Calculated properties

DFT (r2SCAN) run on amorphous InGaZnO4, O atom (bonded to 3 In and 1 Zn; 3.76 Å from the defect) at interstitial H (charge -1; as a hydroxyl; nearest metals Zn at 2.4 Å, Zn at 2.6 Å, In at 2.8 Å, In at 2.8 Å and In at 2.9 Å) (remark: not checked against measurements; a learned potential made the glass; it may ionize in a larger cell; metals trap two of the electrons, and in HSE06 such forms are almost never as stable as charge +1; without the cell's charged background, about 0.2 eV higher per unit of positive charge; with the core hole its sign may differ) finished: initial-state O 1s core-level shift (CLS) from the mean O binding energy in the defect-free film = 0.06 eV, initial-state O 1s core-level shift (CLS) from the same atom's binding energy in the pristine structure = -0.05 eV